Computed values

beta-silicon nitride, vacancy on the N sublattice paired with a H interstitial defect (V_N–H_i), charge -3, spin 1/2, on the N site with 3 Si at a mean 1.74 Å, about Cs symmetry, nucleus: Si with 3 N at 1.83 Å and 1 Si at 2.38 Å, 2.38 Å from the atom with the most spin, mean of 2 alike / HSE06 (remark: the isotropic part lacks core polarization) / ²⁹Si principal hyperfine coupling constant (smallest in magnitude): -52.1 MHz / middle principal silicon-29 HFC value by magnitude: -57.4 MHz / largest-magnitude principal component of A(²⁹Si): -114 MHz
silicon, substitutional B atom paired with a Si self-interstitial (B_Si–Si_i), charge 0, spin 1/2, about Cs symmetry, nucleus: Si with 4 Si at 2.34 to 2.35 Å, 3.48 Å from the atom with the most spin, mean of 2 alike / HSE06 (remark: this charge is never the stable one; the isotropic part lacks core polarization) / ²⁹Si principal hyperfine coupling constant (smallest in magnitude): -23.3 MHz / middle principal silicon-29 HFC value by magnitude: -24.7 MHz / largest-magnitude principal component of A(²⁹Si): -34.0 MHz